| compound | symmetry | functional | remark | energy relative to the Pbam structure [meV/atom] |
|---|---|---|---|---|
| cubic CsPo | F-43m | r²SCAN+SOC | doubtful: it includes the strain energy of another functional's geometry | 505.3 |